First-principles data

AsPO4 [Pnma] was studied in r2SCAN+rVV10, where its mean Bader basin volume (As) equals 14.9 Å³, its mean Bader basin volume (P) equals 2.8 Å³ and its mean Bader basin volume (O) equals 14.2 Å³. Zr4GaC2S [P-6m2] was studied in r²SCAN, where its mean Bader basin volume (Zr) equals 13.4 Å³, its mean Bader basin volume (Ga) equals 25.6 Å³, its mean Bader basin volume (C) equals 14.9 Å³ and its mean Bader basin volume (S) equals 21.0 Å³. Within r2SCAN+rVV10, K4CaCl6 [R-3c] is found to have a mean Bader basin volume (K) of 21.3 Å³, a mean Bader basin volume (Ca) of 12.5 Å³ and a mean Bader basin volume (Cl) of 35.1 Å³. Within r²SCAN, La4NiAl12 [Im-3m] is found to have a mean Bader basin volume (La) of 22.4 Å³, a mean Bader basin volume (Ni) of 24.6 Å³ and a mean Bader basin volume (Al) of 19.8 Å³. C4H5N9Zn [P21/c] was studied in r2SCAN+rVV10, where its mean Bader basin volume (Zn) equals 10.9 Å³, its mean Bader basin volume (C) equals 7.2 Å³, its mean Bader basin volume (N) equals 13.2 Å³ and its mean Bader basin volume (H) equals 5.6 Å³. Y2Sc [Cm] was studied in r²SCAN, where its mean Bader basin volume (Y) equals 30.4 Å³ and its mean Bader basin volume (Sc) equals 29.1 Å³. Within r2SCAN+rVV10, Sr2CeS4 [Pbam] is found to have a mean Bader basin volume (Sr) of 19.1 Å³, a mean Bader basin volume (Ce) of 18.6 Å³ and a mean Bader basin volume (S) of 32.4 Å³. Y2TiIr3Si4 [P-4m2] was studied in r²SCAN, where its mean Bader basin volume (Y) equals 14.6 Å³, its mean Bader basin volume (Ti) equals 10.7 Å³, its mean Bader basin volume (Ir) equals 25.6 Å³ and its mean Bader basin volume (Si) equals 13.4 Å³.